Calculated properties

DFT-PBE gives NiFe₂Co₂ [I4mm] an E_f of 0.01 eV per atom.

SevenNet-0 (machine-learned potential) gives Mg₂SSe [Cm] an E_f of -1.32 eV per atom.

PET-MAD-S 1.6 (machine-learned potential) predicts that SrIn2P2 [P63/mmc] has an E_f of -0.78 eV per atom.

PET-OMat-S (machine-learned potential) predicts that W2MoZrS8 [P-6m2] (remark: doubtful: it includes the strain energy of another functional's geometry) has an E_f of -0.90 eV per atom.

DFT-r2SCAN predicts that FeAgC₂O₆ [R3̄] (remark: not the ground state; doubtful: it includes the strain energy of another functional's geometry) has an E_f of -1.32 eV per atom.

TPSS gives KHgCl3 [Pm-3m] (remark: doubtful: it includes the strain energy of another functional's geometry) an E_f of -1.12 eV per atom. As measured, KHgCl3 (phase not stated) has a formation enthalpy of -671.1 kJ/mol.

DFT (LDA) gives Mo₂TiZrSi₄ [Pmm2] (remark: doubtful: it includes the strain energy of another functional's geometry) an E_f of -0.38 eV per atom.

PBE+D3(BJ) gives GaInTe₂ [P6̄m2] an E_f of -0.27 eV per atom.

DFT-r2SCAN gives Si₅C₄Ge [R3m] (remark: doubtful: it includes the strain energy of another functional's geometry) an E_f of -0.03 eV per atom.

DFT-r2SCAN predicts that Al₈C₅ [R3̄m] has an E_f of 0.08 eV per atom.

DFT-r2SCAN gives LaSbFe2O6 [R32] (remark: doubtful: it includes the strain energy of another functional's geometry) an E_f of -1.96 eV per atom.

r2SCAN+rVV10 predicts that WPbLi₂O₆ [P4/m] has an E_f of -1.79 eV per atom.